At the r2SCAN level, SrCa$_2$LaS$_4$ (No. 10) shows a unscreened plasma energy of free electrons of 3.22 eV, a least unscreened plasma energy over polarisations of 3.00 eV, a lowest plasmon of 1.39 eV, an interband onset of 1.58 eV, a width of clear window above plasmon of 0.19 eV and a sunlight absorbed by an opaque piece of 71 %.
According to r2SCAN, LaPtAs (No. 109) has a quadrupole coupling size (As) of 63.7 MHz and a highest NQR line (As) of 32.3 MHz.
At the r2SCAN level, Sc$_3$Os$_2$Al (No. 123) shows a mean interband ε2 from 800 to 2500 nm of 22.
According to r2SCAN, SrNiHfS$_3$ (No. 11) has a site moments (Ni) of 0.09 μB.
According to r²SCAN+rVV10, Fr$_2$SiP$_2$ (No. 72) has an energy of formation of -0.58 eV/atom.
At the r2SCAN level, Ti$_3$W(PO$_4$)$_6$ (No. 146) shows a mean Bader basin volume (Ti) of 6.7 Å³, a mean Bader basin volume (W) of 8.5 Å³, a mean Bader basin volume (P) of 2.8 Å³ and a mean Bader basin volume (O) of 16.0 Å³.
At the r2SCAN level, Nb$_2$V$_4$W$_5$ (No. 2) shows a nearest neighbours (V–W) of 2.60 Å and a nearest neighbours (Nb–V) of 2.65 Å.
According to r²SCAN+rVV10, C8H8CuF6N4Sb (P-1) has an electrons per atom (filled shells, C 2p) of 2.4, a band centre from the valence band top (filled shells, C 2p) of -5.91 eV, an electrons per atom (filled shells, N 2p) of 3.2, a band centre from the valence band top (filled shells, N 2p) of -5.32 eV, an electrons per atom (filled shells, H 1s) of 0.6 and a band centre from the valence band top (filled shells, H 1s) of -6.79 eV.